First-principles data

layered hexagonal (held flat) GaN with Be on 16.7% of the cation sites and Ti on 16.7% of the cation sites, stress-free, one quasi-random Ga32Be8Ti8N48 cell by r2SCAN+rVV10 -> ECN of Ga 3.6, average first-shell bond length of Ga 1.937 angstrom, ECN of Be 3.0, average first-shell bond length of Be 1.754 angstrom, ECN of Ti 4.0, average first-shell bond length of Ti 1.947 angstrom
Li/P co-doped rocksalt GaN with 4.17% Li and 4.17% P on the cation sites, no applied stress, one SQS realization with cell contents Ga44Li2P2N48 by r2SCAN+rVV10 -> ECN of Ga 5.7, average first-shell bond length of Ga 2.093 angstrom, ECN of P 4.9, average first-shell bond length of P 1.778 angstrom, ECN of Li 5.8, average first-shell bond length of Li 2.198 angstrom
Ga-doped antipolar orthorhombic Pbca Hf0.75Zr0.25O2 with 6.25% Ga on the cation sites and 1.56% charge-compensating O vacancies on the O sites, no applied stress, one SQS realization with cell contents Hf23Zr7Ga2O63 by r2SCAN+rVV10 -> ECN of Ga 5.0, average first-shell bond length of Ga 1.986 angstrom, ECN of Hf 6.8, average first-shell bond length of Hf 2.132 angstrom, ECN of Zr 6.5, average first-shell bond length of Zr 2.134 angstrom
rock salt GaN with Be on 16.7% of the cation sites and Si on 16.7% of the cation sites, stress-free, one quasi-random Ga32Be8Si8N48 cell by r2SCAN+rVV10 -> ECN of Ga 5.6, average first-shell bond length of Ga 2.075 angstrom, ECN of Si 5.5, average first-shell bond length of Si 1.913 angstrom, ECN of Be 3.0, average first-shell bond length of Be 1.704 angstrom